Computed values

B3LYP-D4/C-PCM gives transition state 2 of the aqueous-phase WO2(OH)-OWO2OH + H3PO4 reaction (W–O scission, cluster model of WO3) (1 further explicit water, etchant at 1 mol/L, a path on which the metal first binds the new group; at this point: W-O forms) a W–O distance to the leaving group of 1.895 angstrom, an absolute value of the imaginary frequency of 72 1/cm, a r(W–O, forming) of 2.644 angstrom and an angle θ between the incipient bond and the bond to the leaving group (LG) of 85 deg.